[r2SCAN meta-GGA] Y2Cu3Ga5 (space group #72): density = 6.96 g/cm³, energy above competing phases = -21 meV/atom, cohesive energy = 3.95 eV/atom, states at Fermi level = 0.35 per eV per atom
[r2SCAN meta-GGA] HgGeS (space group #11): density = 6.56 g/cm³, energy above competing phases = 79 meV/atom, cohesive energy = 2.55 eV/atom
[r2SCAN+U] Co10Ge3O16 (space group #166): density = 5.94 g/cm³, energy above competing phases = -8 meV/atom
[r2SCAN+rVV10] LiRhSn4 (space group #140): density = 7.84 g/cm³, energy above competing phases = -21 meV/atom, cohesive energy = 3.91 eV/atom, states at Fermi level = 0.20 per eV per atom
[r2SCAN+rVV10] BaEuN2 (space group #12): density = 6.15 g/cm³, energy above competing phases = 64 meV/atom, cohesive energy = 4.44 eV/atom, states at Fermi level = 0.74 per eV per atom
[r2SCAN+rVV10] MgZn4O5 (space group #156): density = 5.19 g/cm³, energy above competing phases = 26 meV/atom, cohesive energy = 4.19 eV/atom
[r2SCAN-L] PaCu2Ga2 (space group #139): density = 9.77 g/cm³
[r2SCAN+rVV10] BiInO2 (space group #166): density = 8.87 g/cm³, energy above competing phases = 59 meV/atom, cohesive energy = 4.11 eV/atom, states at Fermi level = 0.13 per eV per atom
[r2SCAN meta-GGA] AuCd2 (space group #225): density = 10.18 g/cm³, energy above competing phases = 8 meV/atom, cohesive energy = 2.04 eV/atom, states at Fermi level = 0.38 per eV per atom
[r2SCAN meta-GGA] YSbO4 (space group P-1): density = 6.08 g/cm³, energy above competing phases = -62 meV/atom, cohesive energy = 5.63 eV/atom
[r2SCAN meta-GGA] In5Se (space group #12): density = 6.54 g/cm³, cohesive energy = 2.59 eV/atom, states at Fermi level = 0.35 per eV per atom
[r2SCAN+rVV10] IrS4 (space group #14): density = 5.72 g/cm³, energy above competing phases = 57 meV/atom, cohesive energy = 4.26 eV/atom, states at Fermi level = 0.45 per eV per atom
[r2SCAN+rVV10] Na4WO5 (space group #2): density = 5.05 g/cm³, energy above competing phases = -143 meV/atom, cohesive energy = 4.92 eV/atom
[r2SCAN meta-GGA] TlGaTe2 (space group I4/mcm), no spin: density = 7.08 g/cm³, cohesive energy = 2.40 eV/atom, states at Fermi level = 0.087 per eV per atom
[r2SCAN meta-GGA] YAuO2 (space group #166): density = 8.00 g/cm³, energy above competing phases = 60 meV/atom, cohesive energy = 5.75 eV/atom
[r2SCAN+rVV10] Ag18Bi5RuSe18 (space group P1): density = 7.72 g/cm³, energy above competing phases = 104 meV/atom, cohesive energy = 3.12 eV/atom, states at Fermi level = 0.00 per eV per atom
[r2SCAN meta-GGA] La5Th3N8 (space group #166): density = 8.63 g/cm³, energy above competing phases = 4 meV/atom, cohesive energy = 6.40 eV/atom, states at Fermi level = 0.29 per eV per atom
[r2SCAN meta-GGA] NeV8C6 (space group Immm), no spin: density = 5.51 g/cm³, cohesive energy = 5.69 eV/atom, states at Fermi level = 0.523 per eV per atom
[r2SCAN+rVV10] HfSe2 (space group #166): density = 6.71 g/cm³, energy above competing phases = 29 meV/atom, cohesive energy = 5.55 eV/atom; vs measured: HfSe2 (P-3m1): density 7.46 g/cm³
[r2SCANh] Be8GaSn7As16 (space group I-4): density = 5.18 g/cm³, energy above competing phases = 16 meV/atom
[r2SCAN meta-GGA] tetragonal Fe3B (space group #82): density = 7.53 g/cm³, energy above competing phases = 37 meV/atom, cohesive energy = 5.19 eV/atom, states at Fermi level = 0.50 per eV per atom; vs measured: density 7.3 g/cm³ (tetragonal)
[r2SCAN meta-GGA] La3PtSn3 (space group C2/m): density = 7.96 g/cm³, energy above competing phases = 19 meV/atom, cohesive energy = 4.90 eV/atom, states at Fermi level = 0.52 per eV per atom
[r2SCAN meta-GGA] Cu7Be (space group #123): density = 8.58 g/cm³, energy above competing phases = 10 meV/atom, cohesive energy = 3.90 eV/atom, states at Fermi level = 0.30 per eV per atom
[r2SCAN meta-GGA] Mg4GaAl3Cr4S16 (space group #10): density = 3.04 g/cm³, energy above competing phases = 19 meV/atom, cohesive energy = 4.18 eV/atom
[r2SCAN meta-GGA] Gd3Ni6Ga2 (space group #229): density = 9.13 g/cm³, energy above competing phases = -11 meV/atom, cohesive energy = 4.63 eV/atom, states at Fermi level = 0.37 per eV per atom
[BEEF-vdW] TaW7 (space group P4/mmm): density = 18.62 g/cm³, states at Fermi level = 0.31 per eV per atom
[r2SCAN meta-GGA] Ni8As2P (space group #12): density = 8.64 g/cm³, energy above competing phases = 34 meV/atom, cohesive energy = 4.46 eV/atom, states at Fermi level = 0.41 per eV per atom
[r2SCAN meta-GGA] Zr36N2F (space group #164), spin-paired calculation: density = 6.43 g/cm³, cohesive energy = 5.81 eV/atom, states at Fermi level = 0.599 per eV per atom
[r2SCAN+D4] 1T-HfS2 (space group #164): density = 5.89 g/cm³, energy above competing phases = -90 meV/atom; vs measured: density 6.03 g/cm³ (hexagonal, theoretical density)
[r2SCAN+rVV10] CaAs (space group #189): density = 3.67 g/cm³, energy above competing phases = -35 meV/atom, cohesive energy = 3.93 eV/atom
[r2SCAN+U] CuV2O6 (space group #2): density = 3.92 g/cm³
[r2SCAN+rVV10] LiTl2NbS4 (space group #70): density = 4.99 g/cm³, energy above competing phases = 47 meV/atom, cohesive energy = 4.10 eV/atom